First-principles data

WNb2CN2 (P-6m2) by DFT (PBEsol) -> ρ 10.67 g/cm^3, average nearest-neighbor distance ⟨dNN⟩ 2.183 Å, lattice constant a 2.930 Å, c 8.573 Å, mean bond length between the W site and its 6 nearest neighbours 2.156 Å
Si7C4Ge3 (R3m), at 1.5 GPa by rev-vdW-DF2 -> DOS within ~0.4 eV of EF 0.247 states/eV per atom